Computed values

melt-quenched amorphous Ga₂O₃-In₂O₃-SnO₂ (molar ratio 28.2:24.4:47.3) by r2SCAN+rVV10 (remark: a learned potential made the glass) -> high-frequency dielectric constant 4.09, static dielectric constant (electronic + ionic) 14.0
amorphous Zn50Ga27Si17Ge6 oxide by r2SCAN+rVV10 (remark: a learned potential made the glass) -> high-frequency dielectric constant 3.39, static dielectric constant (electronic + ionic) 10.5
melt-quenched amorphous Nb₂O₅–La₂O₃ (58 mol% Nb₂O₅, 42 mol% La₂O₃) by r2SCAN+rVV10 (remark: a learned potential made the glass) -> high-frequency dielectric constant 4.25, static dielectric constant (electronic + ionic) 23.7
melt-quenched amorphous Hf₀.₅₇La₀.₄₃O₀.₉₁N₀.₅₈ by r2SCAN+rVV10 (remark: a learned potential made the glass) -> high-frequency dielectric constant 5.47, static dielectric constant (electronic + ionic) 25.7